Calculated properties

Crystal & System & Functional & Remark & Fermi-level-independent charge state within the band gap of Ge [e] \\
\hline
a Ge dangling bond (backed by two Ge and one O) with added O near the interface of GeO2 on Ge(001) & 0.8 Å into the Ge from interface 1 & TASK & one site in one model; shallow levels aren't counted; a lower structure may be missing; the passivant also bonds to other atoms; its depth differs with its charge & -1 \\
Ge_2O≡Ge• dangling bond with added NH$_{2}$, near the Al$_{2}$O$_{3}$/Ge(001) interface & 0.8 Å below the upper Al$_{2}$O$_{3}$/Ge(001) interface (interface 1), in the Ge & HSE06 hybrid DFT & one site in one model; shallow levels aren't counted; a lower structure may be missing; the passivant also bonds to other atoms & 0.00 \\